DFT results

1. a-InZnO (In:Zn = 5:1), O atom (bonded to 4 In at 2.08 to 2.33 Å), defect-free, quenched sample 4: LAK on r²SCAN geometries (remark: such values missed their lab check; a learned potential made the glass) quadrupole coupling C_Q of ¹⁷O 1.84 MHz
2. a-InGaZnO (In:Ga:Zn = 2:1:3), O atom (bonded to 2 Ga and 1 Zn; 3.10 Å from the defect) at interstitial H (charge +1; as a hydroxyl; nearest metals Zn at 2.4 Å, Zn at 2.5 Å, Zn at 2.6 Å, Ga at 2.9 Å and Zn at 3.2 Å): HSE06 on r²SCAN geometries (remark: such values missed their lab check; a learned potential made the glass; includes a lasting rearrangement of the glass) quadrupole coupling C_Q of ¹⁷O 4.74 MHz
3. a-InZnO (In:Zn = 1:2), O atom (bonded to 1 In and 3 Zn; 3.76 Å from the defect) at an O vacancy holding one H (charge -1; as H on metal; the missing O was bonded to 2 In and 2 Zn; nearest metals Zn at 1.9 Å, In at 1.9 Å, Zn at 2.4 Å, In at 2.6 Å and Zn at 3.0 Å): HSE06 on r²SCAN geometries (remark: such values missed their lab check; a learned potential made the glass; it may ionize in a larger cell; metals trap two of the electrons, and in HSE06 such forms are almost never as stable as charge +1) quadrupole coupling C_Q of ¹⁷O -0.88 MHz
4. a-InGaO (In:Ga = 1:5), O atom (bonded to 2 In and 1 Ga; 3.23 Å from the defect) at interstitial H (charge +1; as a hydroxyl; nearest metals Ga at 2.3 Å, Ga at 2.6 Å, Ga at 2.8 Å, Ga at 2.8 Å and Ga at 2.8 Å): HSE06 on r²SCAN geometries (remark: such values missed their lab check; a learned potential made the glass; the sign means little, as η is near 1) quadrupole coupling C_Q of ¹⁷O 4.72 MHz
5. a-InGaZnO (In:Ga:Zn = 5:1:6), O atom (bonded to 2 In and 2 Zn; 3.93 Å from the defect) at an O vacancy with one H 2.6 Å away (charge -1; as H on metal; the missing O was bonded to 2 In and 2 Zn; the metals nearest to the vacant site are In at 1.6 Å, In at 1.9 Å, Zn at 2.6 Å, Zn at 2.7 Å and Zn at 2.9 Å): LAK on r²SCAN geometries (remark: such values missed their lab check; a learned potential made the glass; it may ionize in a larger cell; metals trap two of the electrons, and in HSE06 such forms are almost never as stable as charge +1) quadrupole coupling C_Q of ¹⁷O -2.92 MHz
6. amorphous In-Ga-Zn oxide (In:Ga:Zn = 1:4:1), O atom (bonded to 2 Ga and 1 Zn at 1.84 to 1.96 Å), defect-free, quenched sample 3: LAK on r²SCAN geometries (remark: such values missed their lab check; a learned potential made the glass) quadrupole coupling C_Q of ¹⁷O 5.25 MHz
7. amorphous In-Ga-Zn oxide (In:Ga:Zn = 5:1:3), O atom (bonded to 2 In and 2 Zn; 3.30 Å from the defect) at interstitial H (charge -1; as a hydroxyl; nearest metals Zn at 2.3 Å, In at 2.6 Å, Ga at 2.8 Å, In at 2.9 Å and Zn at 3.0 Å): LAK on r²SCAN geometries (remark: such values missed their lab check; a learned potential made the glass; it may ionize in a larger cell; metals trap two of the electrons, and in HSE06 such forms are almost never as stable as charge +1) quadrupole coupling C_Q of ¹⁷O -2.02 MHz
8. amorphous Ga-Zn oxide (Ga:Zn = 1:1), O atom (bonded to 2 Ga and 1 Zn; to 3 Ga without the defect; 2.01 Å from the defect) at an O vacancy (charge +2; the missing O was bonded to 1 Ga and 3 Zn; nearest metals Ga at 2.1 Å, Zn at 2.7 Å, Zn at 2.8 Å, Zn at 2.9 Å and Ga at 3.2 Å): LAK on r²SCAN geometries (remark: such values missed their lab check; a learned potential made the glass; includes a lasting rearrangement of the glass) quadrupole coupling C_Q of ¹⁷O 5.34 MHz
9. amorphous In-Ga-Zn oxide (In:Ga:Zn = 1:3:2), O atom (bonded to 1 In, 1 Ga and 2 Zn; 3.79 Å from the defect) at interstitial H (charge +1; as a hydroxyl; nearest metals Ga at 2.4 Å, Ga at 2.5 Å, Ga at 2.5 Å, Zn at 2.6 Å and In at 3.1 Å): HSE06 on r²SCAN geometries (remark: such values missed their lab check; a learned potential made the glass) quadrupole coupling C_Q of ¹⁷O -1.87 MHz
10. a-InGaZnO (In:Ga:Zn = 4:2:3), O atom (bonded to 2 In and 2 Ga; 3.68 Å from the defect) at an O vacancy with one H 3.5 Å away (charge -1; as H on metal; the missing O was bonded to 3 In and 1 Zn; the metals nearest to the vacant site are In at 1.9 Å, In at 2.2 Å, In at 2.2 Å, In at 2.4 Å and Zn at 2.9 Å): r²SCAN (remark: such values missed their lab check; a learned potential made the glass; it may ionize in a larger cell; metals trap two of the electrons, and in HSE06 such forms are almost never as stable as charge +1) quadrupole coupling C_Q of ¹⁷O 1.71 MHz, field-gradient asymmetry η 0.16
11. a-GaZnO (Ga:Zn = 1:2), O atom (bonded to 1 Ga and 3 Zn; 2.86 Å from the defect) at an O vacancy (charge 0; the missing O was bonded to 1 Ga and 2 Zn; nearest metals Zn at 1.6 Å, Zn at 1.6 Å, Ga at 1.6 Å, Zn at 3.3 Å and Zn at 3.4 Å): LAK on r²SCAN geometries (remark: such values missed their lab check; a learned potential made the glass) quadrupole coupling C_Q of ¹⁷O -2.82 MHz
12. a-InGaO (In:Ga = 1:2), O atom (bonded to 1 In and 2 Ga; 2.66 Å from the defect) at an O vacancy holding one H (charge -1; as H on metal; the missing O was bonded to 3 Ga; nearest metals Ga at 1.6 Å, Ga at 2.1 Å, Ga at 2.9 Å, In at 3.1 Å and In at 3.4 Å): HSE06 on r²SCAN geometries (remark: such values missed their lab check; a learned potential made the glass; metals trap two of the electrons, and in HSE06 such forms are almost never as stable as charge +1; includes a lasting rearrangement of the glass) quadrupole coupling C_Q of ¹⁷O 4.69 MHz
13. a-GaZnO (Ga:Zn = 1:5), O atom (bonded to 1 Ga and 3 Zn; 3.23 Å from the defect) at an O vacancy holding two H (charge 0; as two H on metals; the missing O was bonded to 1 Ga and 3 Zn; nearest metals Ga at 1.8 Å, Zn at 2.0 Å, Zn at 2.7 Å, Zn at 2.8 Å and Zn at 3.1 Å): r²SCAN (remark: such values missed their lab check; a learned potential made the glass) quadrupole coupling C_Q of ¹⁷O 3.49 MHz, field-gradient asymmetry η 0.23
14. amorphous In-Zn oxide (In:Zn = 1:5), O atom (bonded to 4 Zn; 2.55 Å from the defect) at an O vacancy (charge +2; the missing O was bonded to 1 In and 3 Zn; nearest metals Zn at 2.4 Å, Zn at 2.5 Å, Zn at 2.7 Å, Zn at 3.1 Å and In at 3.1 Å): LAK on r²SCAN geometries (remark: such values missed their lab check; a learned potential made the glass; includes a lasting rearrangement of the glass) quadrupole coupling C_Q of ¹⁷O -2.08 MHz
15. amorphous In-Zn oxide (In:Zn = 2:1), O atom (bonded to 2 In and 1 Zn; 2.61 Å from the defect) at an O vacancy with one H 3.8 Å away (charge -1; as H on metal; the missing O was bonded to 3 In and 1 Zn; the metals nearest to the vacant site are Zn at 1.8 Å, In at 1.8 Å, In at 2.2 Å, Zn at 2.9 Å and In at 3.2 Å): LAK on r²SCAN geometries (remark: such values missed their lab check; a learned potential made the glass; it may ionize in a larger cell; metals trap two of the electrons, and in HSE06 such forms are almost never as stable as charge +1) quadrupole coupling C_Q of ¹⁷O 3.36 MHz
16. amorphous In-Ga oxide (In:Ga = 2:1), O atom (bonded to 3 In and 1 Ga; 3.87 Å from the defect) at interstitial H (charge +1; as a hydroxyl; nearest metals In at 2.5 Å, In at 2.5 Å, In at 2.8 Å, In at 3.0 Å and In at 3.1 Å): r²SCAN (remark: such values missed their lab check; a learned potential made the glass) quadrupole coupling C_Q of ¹⁷O 1.59 MHz, field-gradient asymmetry η 0.60
17. a-InGaZnO (In:Ga:Zn = 1:2:1), O atom (bonded to 2 In, 1 Ga and 1 Zn at 1.95 to 2.31 Å), defect-free, quenched sample 5: r²SCAN with semicore states (remark: such values missed their lab check; a learned potential made the glass) quadrupole coupling C_Q of ¹⁷O 2.15 MHz
18. amorphous Ga-Zn oxide (Ga:Zn = 5:1), O atom (bonded to 2 Ga and 1 Zn at 1.83 to 1.91 Å), defect-free, quenched sample 3: LAK on r²SCAN geometries (remark: such values missed their lab check; a learned potential made the glass) quadrupole coupling C_Q of ¹⁷O 4.12 MHz
19. a-InGaZnO (In:Ga:Zn = 3:1:1), O atom (bonded to 2 In and 1 Ga; to 3 In and 1 Ga without the defect; 3.18 Å from the defect) at interstitial H (charge +1; as a hydroxyl; nearest metals Zn at 2.3 Å, Zn at 2.5 Å, In at 2.6 Å, In at 2.8 Å and In at 2.8 Å): HSE06 on r²SCAN geometries (remark: such values missed their lab check; a learned potential made the glass; includes a lasting rearrangement of the glass) quadrupole coupling C_Q of ¹⁷O 4.87 MHz
20. a-InGaO (In:Ga = 3:1), O atom (bonded to 4 In; 3.41 Å from the defect) at interstitial H (charge +1; as a hydroxyl; nearest metals In at 2.6 Å, Ga at 2.6 Å, Ga at 2.7 Å, In at 2.9 Å and In at 2.9 Å): r²SCAN (remark: such values missed their lab check; a learned potential made the glass) quadrupole coupling C_Q of ¹⁷O -1.92 MHz, field-gradient asymmetry η 0.20
21. a-InGaZnO (In:Ga:Zn = 2:1:2), O atom (bonded to 2 In and 2 Ga; 2.78 Å from the defect) at interstitial H (charge -1; as H on metal; nearest metals Zn at 1.6 Å, In at 2.1 Å, In at 2.6 Å, In at 3.0 Å and In at 3.4 Å): HSE06 on r²SCAN geometries (remark: such values missed their lab check; a learned potential made the glass; usually not the lowest form at this charge) quadrupole coupling C_Q of ¹⁷O 2.07 MHz
22. a-InGaZnO (In:Ga:Zn = 4:1:1), O atom (neighbours In at 2.10 Å (which has 4 O), In at 2.11 Å (5 O), In at 2.11 Å (5 O); 2.68 Å from the defect) at an O vacancy holding one H (charge -1; as H on metal; the missing O was bonded to 4 In; nearest metals In at 1.8 Å, In at 2.1 Å, In at 2.5 Å, In at 2.5 Å and Ga at 3.4 Å): r²SCAN (remark: such values missed their lab check; a learned potential made the glass; it may ionize in a larger cell; metals trap two of the electrons, and in HSE06 such forms are almost never as stable as charge +1) quadrupole coupling C_Q of ¹⁷O 4.85 MHz, field-gradient asymmetry η 0.17
23. non-crystalline Ga₂O₃, O atom (bonded to 3 Ga at 1.90 to 1.95 Å), defect-free, quenched sample 8: LAK on r²SCAN geometries (remark: such values missed their lab check; a learned potential made the glass) quadrupole coupling C_Q of ¹⁷O 5.80 MHz
24. amorphous Ga-Zn oxide (Ga:Zn = 2:1), O atom (bonded to 2 Ga and 2 Zn; 3.39 Å from the defect) at an O vacancy (charge +2; the missing O was bonded to 2 Ga and 1 Zn; nearest metals Ga at 1.9 Å, Ga at 2.1 Å, Zn at 2.5 Å, Ga at 3.4 Å and Ga at 3.5 Å): HSE06 on r²SCAN geometries (remark: such values missed their lab check; a learned potential made the glass) quadrupole coupling C_Q of ¹⁷O 1.20 MHz